DFT results

Task: estimate the r2SCAN+U result for Mn(VO)$_{2}$(PO$_{4}$)$_{2}$ in P2$_{1}$/c, #14.
Answer: incompressibility 97 GPa

Task: estimate the HSE result for Ga3O3N in Pm.
Answer: theoretical E$_{gap}$ 2.56 eV

Q: What does r²SCAN give for ScCuAgGa in F-43m, #216?
A: The absorptive part of the interband relative permittivity at 0.5 eV is 19, the absorptive part of the interband relative permittivity at 0.75 eV is 13, the absorptive part of the interband relative permittivity at 1 eV is 11, the absorptive part of the interband relative permittivity at 1.25 eV is 22, the absorptive part of the interband relative permittivity at 1.5 eV is 25 and the absorptive part of the interband relative permittivity at 2 eV is 24.

Task: estimate the r²SCAN result for IrPd$_{2}$Al$_{4}$ in Cmmm, #65.
Answer: average Bader charge of Ir -3.46 e, average Bader charge of Pd -2.14 e and average Bader charge of Al 1.93 e

Task: estimate the HSE result for La$_{2}$MnSnO$_{6}$ in R-3, #148.
Answer: largest absolute integrated magnetization in any Mn atomic sphere 4.22 μ_B

Task: estimate the r2SCAN+rVV10 result for Ba$_{2}$LuInSe$_{5}$ in Cmc2$_{1}$, #36.
Answer: m$_{e}$*[100] 0.18 m₀, effective mass of electrons along the crystallographic c axis 0.29 m₀ and b-axis electron effective mass 0.52 m₀

Task: estimate the r2SCAN shifted to the HSE06 gap result for Ca$_{4}$MnN$_{4}$ in Pnma, #62.
Answer: n(0) 2.36, optical dielectric constant 5.59, 589 nm refractive index 2.88, static electronic birefringence 0.193, birefringence at 589 nm 0.779 and direct optical absorption onset E$_{onset}$ at 1 μm⁻¹ 2.02 eV

Q: What does r2SCAN+rVV10 give for Ra(H$_{2}$S)(SH)$_{2}$ in Pmc2$_{1}$, #26?
A: The density-of-states mass m$_{d}$* for holes is 3.8 m₀, the hole effective density of states (Nv) at room temperature is 1.8e+20 per cm³ and the energy spacing of the two uppermost valence bands is 0.00 eV.

Q: What does r2SCAN+rVV10 shifted to the HSE06 gap give for La2GeBrCl in P3m1?
A: The theoretical absorption onset energy minus bandgap is 0.17 eV, the direct optical absorption onset E$_{onset}$ at 10 μm⁻¹ is 1.03 eV, the direct absorption coefficient at 589 nm is 24 per μm and the ideal solar conversion efficiency of a 0.5 micron thick PV cell without phonon-assisted absorption is 20.9 %.

Q: What does r²SCAN give for TiPd$_{3}$Au$_{4}$ in Immm, #71?
A: The nearest-neighbour bond length d(Ti–Pd) is 2.72 Å, the nearest-neighbour bond length d(Pd–Au) is 2.75 Å and the closest Au–Au contact distance is 2.81 Å.

Q: What does r²SCAN give for LaIrPd in Imma?
A: The average Bader charge of La is 1.43 e, the average Bader charge of Ir is -0.90 e and the average Bader charge of Pd is -0.53 e.

Q: What does r²SCAN give for Cu$_{11}$Al$_{9}$ in P2/m, #10?
A: The closest Cu–Cu contact distance is 2.38 Å and the nearest-neighbour bond length d(Cu–Al) is 2.40 Å.

Q: What does r²SCAN give for Zr5FePt2 in Pbam?
A: The enthalpy of formation is -0.58 eV per atom.

Task: estimate the r²SCAN result for Rh$_{2}$PtSn$_{4}$ in R-3m, #166.
Answer: optical absorption per unit volume of a small spherical particle in water between 400 and 700 nm 15 μm²/μm³ and optical absorption per unit volume of a small spherical particle in water between 700 and 1350 nm 6.7 μm²/μm³

Task: estimate the r²SCAN result for YPdPtAl in P63mc.
Answer: elastic modulus c$_{11}$ 195 GPa, elastic modulus c$_{12}$ 114 GPa, elastic modulus c$_{13}$ 86.6 GPa, elastic modulus c$_{33}$ 169 GPa and elastic modulus c$_{44}$ 46.5 GPa

Q: What does r2SCAN+U give for CrP$_{2}$O$_{7}$ in C2/c, #15?
A: The average Bader charge of Cr is 2.20 e, the average Bader charge of P is 3.89 e and the average Bader charge of O is -1.43 e.

Task: estimate the r2SCAN+rVV10 result for Cs3Ag2CaCl9 in P-3m1.
Answer: principal component of the electric field gradient at the silver site -0.53 ×10²¹ V/m², Ag-site field-gradient asymmetry parameter 0.00, principal component of the electric field gradient at the calcium site -0.54 ×10²¹ V/m², Ca-site field-gradient asymmetry parameter 0.00, abs(C$_{Q}$) for Ca 0.535 MHz and highest-frequency Ca NQR line 0.115 MHz

Task: estimate the r²SCAN result for VMoFe$_{2}$ in P4/mmm, #123.
Answer: magnetization 0.72 T and spin polarization at the Fermi level 21 %

Task: estimate the r²SCAN result for La$_{2}$Ru$_{2}$Si$_{2}$C in C2/m, #12.
Answer: ħω_p 2.58 eV, √⟨v_F²⟩ 3.60 ×10⁵ m/s, ρλ 28.2 ×10⁻¹⁶ Ω m², minimum plasma energy ħω_p 1.96 eV, maximum Drude plasma frequency 2.92 eV and ρ$_{0λ}$ along the best axis 22.7 ×10⁻¹⁶ Ω m²

Task: estimate the r²SCAN result for Sr$_{2}$Ag$_{4}$InAl$_{3}$ in P-4m2, #115.
Answer: average Bader charge of Sr 1.40 e, average Bader charge of Ag -1.28 e, average Bader charge of In -0.04 e and average Bader charge of Al 0.79 e

Task: estimate the r²SCAN result for Sr$_{3}$Zn$_{8}$ in Immm, #71.
Answer: ħω_p 4.71 eV, √⟨v_F²⟩ 5.66 ×10⁵ m/s, ρλ 13.4 ×10⁻¹⁶ Ω m², minimum plasma energy ħω_p 3.76 eV, maximum Drude plasma frequency 5.13 eV and ρ$_{0λ}$ along the best axis 10.8 ×10⁻¹⁶ Ω m²

Q: What does r²SCAN give for MnCu$_{3}$Zn$_{12}$ in P4/mmm, #123?
A: The nearest-neighbour bond length d(Cu–Zn) is 2.63 Å, the closest Zn–Zn contact distance is 2.63 Å and the nearest-neighbour bond length d(Mn–Zn) is 2.68 Å.

Task: estimate the r²SCAN result for Ba$_{2}$RhN$_{2}$ in I4/mmm, #139.
Answer: absorptive part of the interband relative permittivity at 0.5 eV 3.5, absorptive part of the interband relative permittivity at 0.75 eV 3.8, absorptive part of the interband relative permittivity at 1 eV 2.7, absorptive part of the interband relative permittivity at 1.25 eV 2.9, absorptive part of the interband relative permittivity at 1.5 eV 3.0 and absorptive part of the interband relative permittivity at 2 eV 5.1

Q: What does r²SCAN give for BaSrAuSi3 in Fmmm?
A: The mean Bader basin volume V$_{Bader}$ of Ba is 26.4 Å3, the mean Bader basin volume V$_{Bader}$ of Sr is 20.1 Å3, the mean Bader basin volume V$_{Bader}$ of Au is 29.8 Å3 and the mean Bader basin volume V$_{Bader}$ of Si is 24.5 Å3.

Task: estimate the r2SCAN+SOC result for Rb6I3Br2Cl in C2/m.
Answer: spin-orbit-induced spin splitting in the valence band 0.00 meV, valence-band spin-splitting coefficient α 0.00 eV Å, conduction band spin-splitting energy 0.00 meV and spin-splitting parameter α of the conduction band 0.00 eV Å

Task: estimate the r2SCAN shifted to the HSE06 gap result for PbBi$_{2}$CdO$_{6}$ in R3, #146.
Answer: n(0) 2.35, optical dielectric constant 5.53, 589 nm refractive index 2.49, static electronic birefringence 0.081, birefringence at 589 nm 0.110 and ν$_{d}$ 12

Q: What does r2SCAN+rVV10 give for K11In6Bi9 in P-1?
A: The enthalpy of formation is -0.47 eV per atom.

Q: What does r2SCAN shifted to the HSE06 gap give for ZnAu$_{2}$O$_{4}$ in I4$_{1}$/a, #88?
A: The n$_{⊥c}$ (λ = 589 nm) is 2.77 and the refractive index along the c axis at 589 nm is 2.91.

Task: estimate the r²SCAN result for Mg$_{2}$Rh$_{5}$AgB$_{2}$ in P4/mbm, #127.
Answer: DOS(E$_{F}$) 0.38 per eV per atom

Task: estimate the r²SCAN result for Ti3Zn2In in P4/mmm.
Answer: optical absorption per unit volume of a small spherical particle in water between 400 and 700 nm 15 μm²/μm³ and optical absorption per unit volume of a small spherical particle in water between 700 and 1350 nm 5.1 μm²/μm³

Task: estimate the r2SCAN+U result for Mn$_{2}$CrO$_{6}$ in P-31m, #162.
Answer: ħω_p 1.58 eV, √⟨v_F²⟩ 1.87 ×10⁵ m/s, ρλ 38.4 ×10⁻¹⁶ Ω m², minimum plasma energy ħω_p 1.42 eV, maximum Drude plasma frequency 1.86 eV and ρ$_{0λ}$ along the best axis 29.4 ×10⁻¹⁶ Ω m²

Task: estimate the r²SCAN result for Sr3PtGa3 in C2/m.
Answer: elastic modulus c$_{11}$ 56.1 GPa, elastic modulus c$_{12}$ 27.5 GPa, elastic modulus c$_{13}$ 27.4 GPa, elastic modulus c$_{22}$ 59.5 GPa, elastic modulus c$_{23}$ 41.3 GPa and elastic modulus c$_{33}$ 74.7 GPa